Task: estimate the r²SCAN+rVV10 result for Li substituting for Mn in AlB2-type MnB2 (space group P6/mmm) (1 in 8) (remark: not the ground state).
Answer: electronic density of states near the Fermi level (within about 0.4 eV) 0.290 states/eV per atom, spin polarization P close to the Fermi level -0.57 %, M$_{tot}$ per cell 14.59 Bohr magnetons and highest spin magnetic moment among all atomic sites 2.908 Bohr magnetons

Q: What does HISS give for neutral antisite silicon on the aluminum sublattice in Al$_3$PdLa$_3$Si$_2$ (space group P31m) (cell size N$_{atoms}$ = 27)?
A: The electronic density of states near the Fermi level (within about 0.4 eV) is 0.323 states/eV per atom.

Task: estimate the TM result for Li substituting for Cu (next to 4 Ag and 8 Al) in AgCu3Al12 (space group Fmmm) (1 in 6).
Answer: electronic density of states near the Fermi level (within about 0.4 eV) 0.297 states/eV per atom

Q: What does r²SCAN+SOC give for NiFe$_3$Ti$_4$ (space group Pmmm)?
A: The electronic density of states near the Fermi level (within about 0.4 eV) is 0.716 states/eV per atom.

Task: estimate the hybrid DFT (HSE06) result for a neutral O interstitial in Sn3Si4C3 (space group P1) (30-atom cell).
Answer: electronic density of states near the Fermi level (within about 0.4 eV) 0.125 states/eV per atom

Q: What does TASK give for indium substituting for tin (6-fold site) in Sn$_4$SbP$_2$ (space group R-3m) (1 of 16 replaced) (remark: doubtful)?
A: The electronic density of states near the Fermi level (within about 0.4 eV) is 0.303 states/eV per atom.

Task: estimate the r²SCAN+rVV10+SOC result for lead substituting for silicon (next to 4 Si and 4 Zr) in ZrSi$_2$ (space group C2/c) (1 of 20 replaced).
Answer: electronic density of states near the Fermi level (within about 0.4 eV) 0.264 states/eV per atom

Q: What does DFT (r2SCAN) give for neutral antisite strontium on the calcium sublattice (site 3 of 3) in Ag$_6$Ca$_5$Sr (space group P2/m) (cell size N$_{atoms}$ = 24)?
A: The electronic density of states near the Fermi level (within about 0.4 eV) is 0.663 states/eV per atom.

Q: What does OFR2 give for tin substituting for aluminum (next to 4 Co and 4 Ni) in Al$_4$Ni$_3$Co (space group Pmmm) (1 of 16 replaced)?
A: The electronic density of states near the Fermi level (within about 0.4 eV) is 0.495 states/eV per atom, the spin polarization P close to the Fermi level is -2.73 %, the M$_{tot}$ per cell is 2.064 Bohr magnetons and the highest spin magnetic moment among all atomic sites is 0.519 Bohr magnetons.

Q: What does MGGAC give for a neutral titanium vacancy defect in InFe$_4$Ti (space group F-43m) (cell size N$_{atoms}$ = 24) (remark: doubtful)?
A: The electronic density of states near the Fermi level (within about 0.4 eV) is 0.725 states/eV per atom, the spin polarization P close to the Fermi level is -34.17 %, the M$_{tot}$ per cell is 36.28 Bohr magnetons and the highest spin magnetic moment among all atomic sites is 2.670 Bohr magnetons.

Task: estimate the v2-sregTM result for La$_4$PoTe$_3$ (space group Pm-3m).
Answer: electronic density of states near the Fermi level (within about 0.4 eV) 0.702 states/eV per atom

Task: estimate the DFT-PBEsol result for La2Pd4Sb3As (space group P-4m2).
Answer: electronic density of states near the Fermi level (within about 0.4 eV) 0.383 states/eV per atom

Task: estimate the DFT (LDA) result for phosphorus substituting for nitrogen in RuCaBN (space group P4/nmm) (1 of 8 replaced).
Answer: electronic density of states near the Fermi level (within about 0.4 eV) 0.377 states/eV per atom

Q: What does SCAN give for Pt$_7$Co (space group Fm-3m)?
A: The electronic density of states near the Fermi level (within about 0.4 eV) is 1.287 states/eV per atom, the spin polarization P close to the Fermi level is -32.66 % and the highest spin magnetic moment among all atomic sites is 2.351 Bohr magnetons.

Task: estimate the hybrid DFT (HSE06) result for CaFeCoC2 (space group I-4m2).
Answer: electronic density of states near the Fermi level (within about 0.4 eV) 0.215 states/eV per atom

Task: estimate the HSEsol+SOC result for Al$_2$C (space group P6$_3$/mmc).
Answer: electronic density of states near the Fermi level (within about 0.4 eV) 0.021 states/eV per atom